DFT results

transition-state theory on RPBE with PBEsol's prefactor gives a single O adatom on Rh(110) (remark: the same calculation in r2SCAN+rVV10 missed its lab check on barriers) a hop frequency per pathway in the easiest direction at 25 °C of 4.5 s⁻¹, a hop frequency per pathway in the easiest direction at 100 °C of 1300 s⁻¹, a hop frequency per pathway in the easiest direction at 250 °C of 850000 s⁻¹ and a hop frequency per pathway in the easiest direction at 400 °C of 3.1e+07 s⁻¹.
transition-state theory on PBEsol with r²SCAN+rVV10's prefactor predicts that a single Ti atom adsorbed on Pt(100) (remark: the same calculation in r2SCAN+rVV10 missed its lab check on barriers; the adatom is metastable, as it's lower once it enters or rearranges the surface) has a hop frequency per pathway in the easiest direction at 25 °C of 2.4e-11 s⁻¹, a hop frequency per pathway in the easiest direction at 100 °C of 1.1e-06 s⁻¹, a hop frequency per pathway in the easiest direction at 250 °C of 0.23 s⁻¹ and a hop frequency per pathway in the easiest direction at 400 °C of 200 s⁻¹.